Formula; Space group; measured; Method; Result
t-zirconium(IV) oxide; -; "Poisson's ratio = 0.31 (298 K, partially stabilised with 3 mol% Y2O3); ZrO2 (phase not stated): longitudinal speed of sound = 7020 m/s, or 7.02 km/s (ceramic, sample density 5.70 g/cm3), transverse speed of sound = 3660 m/s (ceramic, sample density 5.70 g/cm3)"; PBEsol; "C44 31.89 GPa; ν_VRH 0.326; longitudinal sound velocity v_l (polycrystalline) 6.852 km/s; shear sound speed (polycrystalline) 3.482 km/s; θ_D from elastic constants 521.0 K"
Ti2Co3Pt3; R-3m; -; MACE-MPA-0 (machine-learned potential); "C44 111.2 GPa; highest phonon frequency at q = 0 for the cell used in the calculation 274.4 cm^-1; ν_VRH 0.280; longitudinal sound velocity v_l (polycrystalline) 5.595 km/s; shear sound speed (polycrystalline) 3.092 km/s; θ_D from elastic constants 428.4 K"